Simulation summary

We ran HSE on K₂Li₂HfS₄ (potassium lithium hafnium sulfide) (space group C2/m) (strained +3.38% in shear between [010] and [001]) (remark: doubtful) and found that its CBM effective mass is 0.54 m0.
We ran DFT-LDA on C₉H₅N (space group P1̄) (at a pressure of 1 GPa) (remark: doubtful) and found that its CBM effective mass is 2.29 m0.